Compound, Space group, Functional, Lowest optical phonon at the zone centre (negative if imaginary) [cm⁻¹]
TiSiC2, R3m, DFT (r2SCAN), 178.4
beta-SnS, Cmcm, rev-vdW-DF2, -72.23
Mg3SeTe2, Imm2, MACE-MPA-0 (machine-learned potential), 49.86
AgSrSeCl, P4/nmm, DFT (PBE), 34.79
ordered InSe0.75S0.25, Pm, PBE+D3(BJ), 39.75
YGa2InN4, P3m1, PET-MAD-S 1.6 (machine-learned potential), 52.39
Ga2BeO4, P2_1/m, DFT (PBE), 76.02
ordered Ge0.2Si0.8C, P3m1, GFN1-xTB (tight binding), 117.4